According to vdW-DF3-opt1, InY2Ag (P4/mmm) has an elastic constant C13 of 60.86 GPa, an elastic constant C33 of 100.3 GPa, an elastic constant C44 of 43.25 GPa, a Poisson's ratio (Hill average) of 0.309, a longitudinal speed of sound in a polycrystal of 4.055 km/s and a transverse speed of sound in a polycrystal of 2.131 km/s.

According to GGA-PBEsol, KIrO2 (P63/mmc) has an elastic constant C13 of 59.91 GPa, an elastic constant C33 of 175.3 GPa, an elastic constant C44 of 51.18 GPa, a Poisson's ratio (Hill average) of 0.253, a longitudinal speed of sound in a polycrystal of 5.189 km/s and a transverse speed of sound in a polycrystal of 2.983 km/s.

According to GGA-PBEsol, Ga3Al2P4As (R3m) has an elastic constant C13 of 41.06 GPa, an elastic constant C33 of 165.3 GPa, an elastic constant C44 of 42.19 GPa, a Poisson's ratio (Hill average) of 0.255, a Vickers hardness (empirical estimate) of 7.255 GPa and a longitudinal speed of sound in a polycrystal of 6.286 km/s.

According to GGA-PBEsol, Zn2In2O5 (R3m) has an elastic constant C13 of 92.95 GPa, an elastic constant C33 of 211.7 GPa, an elastic constant C44 of 44.53 GPa, a Poisson's ratio (Hill average) of 0.361, a longitudinal speed of sound in a polycrystal of 5.735 km/s and a transverse speed of sound in a polycrystal of 2.678 km/s.

According to GGA-PBEsol, ScGa2AlN4 (R-3m) has an elastic constant C13 of 94.13 GPa, an elastic constant C33 of 502.5 GPa, an elastic constant C44 of 109.2 GPa, a Poisson's ratio (Hill average) of 0.253, a longitudinal speed of sound in a polycrystal of 8.459 km/s and a transverse speed of sound in a polycrystal of 4.862 km/s.

At the rev-vdW-DF2 level, Ba2CaSbBr2Cl (P4/mmm) shows an elastic constant C13 of 6.55 GPa, an elastic constant C33 of 77.48 GPa, an elastic constant C44 of 9.84 GPa, a Poisson's ratio (Hill average) of 0.247, a longitudinal speed of sound in a polycrystal of 3.560 km/s and a transverse speed of sound in a polycrystal of 2.064 km/s.

According to GGA-PBEsol, HfGe2Si3N8 (R-3m) has an elastic constant C13 of 108.7 GPa, an elastic constant C33 of 485.5 GPa, an elastic constant C44 of 154.6 GPa, a Poisson's ratio (Hill average) of 0.222, a longitudinal speed of sound in a polycrystal of 8.549 km/s and a transverse speed of sound in a polycrystal of 5.110 km/s.

According to GGA-PBEsol, Al3N2P (P31m) has an elastic constant C13 of 79.36 GPa, an elastic constant C33 of 269.7 GPa, an elastic constant C44 of 65.11 GPa, a Poisson's ratio (Hill average) of 0.276, a Vickers hardness (empirical estimate) of 11.30 GPa and a longitudinal speed of sound in a polycrystal of 9.094 km/s.

According to GGA-PBEsol, MgCd4Te5 (I-4) has an elastic constant C13 of 34.67 GPa, an elastic constant C33 of 51.01 GPa, an elastic constant C44 of 18.88 GPa, a Poisson's ratio (Hill average) of 0.349, a longitudinal speed of sound in a polycrystal of 3.271 km/s and a transverse speed of sound in a polycrystal of 1.577 km/s.

According to GGA-PBEsol, TiAg2Sb (P4/mmm) has an elastic constant C13 of 80.35 GPa, an elastic constant C33 of 150.3 GPa, an elastic constant C44 of 45.50 GPa, a Drude plasma energy (mean over directions) of 3.748 eV, a Drude plasma energy (in the basal plane) of 4.247 eV and a Drude plasma energy (along c) of 2.461 eV.

According to HSE03+SOC, K5AuO2Se (P4/mmm) has an elastic constant C13 of 15.33 GPa, an elastic constant C33 of 65.17 GPa, an elastic constant C44 of 8.15 GPa, a Poisson's ratio (Hill average) of 0.295, a longitudinal speed of sound in a polycrystal of 3.592 km/s and a transverse speed of sound in a polycrystal of 1.936 km/s.

According to GGA-PBEsol, Ca3SeO6 (R-3) has an elastic constant C13 of 63.27 GPa, an elastic constant C33 of 212.4 GPa, an elastic constant C44 of 50.58 GPa, a Poisson's ratio (Hill average) of 0.292, a longitudinal speed of sound in a polycrystal of 6.966 km/s and a transverse speed of sound in a polycrystal of 3.773 km/s.

At the GGA-PBEsol level, Ta2Ti3CN4 (P3m1) shows an elastic constant C13 of 110.0 GPa, an elastic constant C33 of 757.7 GPa, an elastic constant C44 of 51.69 GPa, a largest spin moment on one atom of 0.278 μB, a Poisson's ratio (Hill average) of 0.311 and a longitudinal speed of sound in a polycrystal of 7.020 km/s.

At the GGA-PBEsol level, AgIn5S8 (P-42m) shows an elastic constant C13 of 20.17 GPa, an elastic constant C33 of 35.22 GPa, an elastic constant C44 of 18.56 GPa, a Poisson's ratio (Hill average) of 0.278, a longitudinal speed of sound in a polycrystal of 3.328 km/s and a transverse speed of sound in a polycrystal of 1.846 km/s.

According to HSE, YTlSSe (P-6m2) has an elastic constant C13 of 26.09 GPa, an elastic constant C33 of 79.53 GPa, an elastic constant C44 of 21.06 GPa, a Poisson's ratio (Hill average) of 0.269, a longitudinal speed of sound in a polycrystal of 3.545 km/s and a transverse speed of sound in a polycrystal of 1.994 km/s.

According to GGA-PBEsol, LiSr2AgP2 (P-6m2) has an elastic constant C13 of 28.31 GPa, an elastic constant C33 of 76.80 GPa, an elastic constant C44 of 37.32 GPa, a Poisson's ratio (Hill average) of 0.213, a longitudinal speed of sound in a polycrystal of 4.971 km/s and a transverse speed of sound in a polycrystal of 3.001 km/s.

According to r²SCAN, Sr2Co3Ge (R-3m) (remark: doubtful: it relaxed to a cell whose proportions differ from the given one's by over 8%) has an elastic constant C13 of 31.10 GPa, an elastic constant C33 of 80.82 GPa, an elastic constant C44 of 9.84 GPa, a largest spin moment on one atom of 1.832 μB, a Poisson's ratio (Hill average) of 0.340 and a longitudinal speed of sound in a polycrystal of 3.779 km/s.

At the GGA-PBEsol level, ScInAl2N4 (P-4m2) shows an elastic constant C13 of 141.3 GPa, an elastic constant C33 of 217.5 GPa, an elastic constant C44 of 89.44 GPa, a Poisson's ratio (Hill average) of 0.321, a longitudinal speed of sound in a polycrystal of 7.605 km/s and a transverse speed of sound in a polycrystal of 3.902 km/s.

According to r²SCAN, TiCuAl2 (P4/mmm) has an elastic constant C13 of 88.07 GPa, an elastic constant C33 of 194.8 GPa, an elastic constant C44 of 105.3 GPa, a Poisson's ratio (Hill average) of 0.229, a longitudinal speed of sound in a polycrystal of 7.073 km/s and a transverse speed of sound in a polycrystal of 4.191 km/s.

According to rev-vdW-DF2, Ge4SSeTe2 (R3m) has an elastic constant C13 of 23.68 GPa, an elastic constant C33 of 40.10 GPa, an elastic constant C44 of 26.09 GPa, a Poisson's ratio (Hill average) of 0.258, a longitudinal speed of sound in a polycrystal of 3.551 km/s and a transverse speed of sound in a polycrystal of 2.028 km/s.

According to GGA-PBEsol, LaSH (P63/mmc) has an elastic constant C13 of 51.11 GPa, an elastic constant C33 of 130.5 GPa, an elastic constant C44 of 58.47 GPa, a Poisson's ratio (Hill average) of 0.229, a longitudinal speed of sound in a polycrystal of 5.449 km/s and a transverse speed of sound in a polycrystal of 3.229 km/s.

According to GGA-PBEsol, Zn2SiO4 (P-3m1) has an elastic constant C13 of 96.00 GPa, an elastic constant C33 of 331.7 GPa, an elastic constant C44 of 50.69 GPa, a Poisson's ratio (Hill average) of 0.390, a longitudinal speed of sound in a polycrystal of 6.048 km/s and a transverse speed of sound in a polycrystal of 2.571 km/s.

At the optPBE-vdW level, Cu2AuIn (P4/mmm) shows an elastic constant C13 of 97.71 GPa, an elastic constant C33 of 112.7 GPa, an elastic constant C44 of 46.30 GPa, a Poisson's ratio (Hill average) of 0.383, a longitudinal speed of sound in a polycrystal of 3.529 km/s and a transverse speed of sound in a polycrystal of 1.536 km/s.

At the HSE level, VMnAl (I4mm) shows an elastic constant C13 of 119.3 GPa, an elastic constant C33 of 293.3 GPa, an elastic constant C44 of 134.1 GPa, a Poisson's ratio (Hill average) of 0.233, a longitudinal speed of sound in a polycrystal of 7.853 km/s and a transverse speed of sound in a polycrystal of 4.631 km/s.

According to GGA-PBEsol, HfCuGa2 (P4/mmm) has an elastic constant C13 of 88.16 GPa, an elastic constant C33 of 219.6 GPa, an elastic constant C44 of 86.30 GPa, a Drude plasma energy (mean over directions) of 5.276 eV, a Drude plasma energy (in the basal plane) of 5.021 eV and a Drude plasma energy (along c) of 5.754 eV.

According to optPBE-vdW, Ag2AuIn (P4/mmm) has an elastic constant C13 of 69.95 GPa, an elastic constant C33 of 97.26 GPa, an elastic constant C44 of 22.48 GPa and a Poisson's ratio (Hill average) of 0.401.

According to HISS, SrLa2HfO6 (R3) has an elastic constant C13 of 69.65 GPa, an elastic constant C33 of 128.9 GPa, an elastic constant C44 of 53.18 GPa, a Poisson's ratio (Hill average) of 0.300, a longitudinal speed of sound in a polycrystal of 5.306 km/s and a transverse speed of sound in a polycrystal of 2.838 km/s.

According to GGA-PBEsol, Ni2Ir (P-6m2) has an elastic constant C13 of 180.2 GPa, an elastic constant C33 of 388.2 GPa, an elastic constant C44 of 79.62 GPa, a largest spin moment on one atom of 0.648 μB, a Poisson's ratio (Hill average) of 0.334 and a longitudinal speed of sound in a polycrystal of 5.287 km/s.

According to GGA-PBEsol, CsLiCdS2 (P3m1) has an elastic constant C13 of 21.02 GPa, an elastic constant C33 of 69.82 GPa, an elastic constant C44 of 21.57 GPa, a Poisson's ratio (Hill average) of 0.268, a longitudinal speed of sound in a polycrystal of 3.847 km/s and a transverse speed of sound in a polycrystal of 2.167 km/s.

At the GGA-PBEsol level, AlLaPtAu (R3m) shows an elastic constant C13 of 83.79 GPa, an elastic constant C33 of 112.3 GPa, an elastic constant C44 of 23.46 GPa, a Drude plasma energy (mean over directions) of 5.140 eV, a Drude plasma energy (in the basal plane) of 5.698 eV and a Drude plasma energy (along c) of 3.785 eV.

According to r²SCAN, ScSe (P-6m2) has an elastic constant C13 of 48.91 GPa, an elastic constant C33 of 211.6 GPa, an elastic constant C44 of 68.60 GPa, a Poisson's ratio (Hill average) of 0.228, a longitudinal speed of sound in a polycrystal of 5.744 km/s and a transverse speed of sound in a polycrystal of 3.409 km/s.

At the BEEF-vdW level, ZnAlAsSe (R3m) shows an elastic constant C13 of 30.48 GPa, an elastic constant C33 of 120.1 GPa, an elastic constant C44 of 29.01 GPa, a Poisson's ratio (Hill average) of 0.265, a longitudinal speed of sound in a polycrystal of 4.919 km/s and a transverse speed of sound in a polycrystal of 2.782 km/s.